Simulation summary

CH₃C(N)NC on Al/Ru-terminated RuAl(110) was studied in rev-vdW-DF2, where its minimum adsorbate–surface C–Ru distance equals 2.00 Å, its minimum adsorbate–surface C–Al distance equals 2.17 Å, its minimum adsorbate–surface N–Al distance equals 1.92 Å, its minimum adsorbate–surface N–Ru distance equals 2.09 Å, its length of the longest C-N bond within the adsorbed species equals 1.37 Å and its internal C-C bond length of the adsorbate equals 1.50 Å. CH₃CHOH adsorbed on Ru(0001) with an Cl precoverage of 5.9 nm⁻² (cell cross-section 1.02 nm^2) was studied in rev-vdW-DF2, where its minimum adsorbate–surface C–Ru distance equals 2.17 Å, its minimum adsorbate–surface O–Ru distance equals 2.15 Å, its internal C-H bond length of the adsorbate equals 1.10 Å, its internal C-C bond length of the adsorbate equals 1.51 Å, its internal C-O bond length of the adsorbate equals 1.48 Å and its internal O-H bond length of the adsorbate equals 1.00 Å.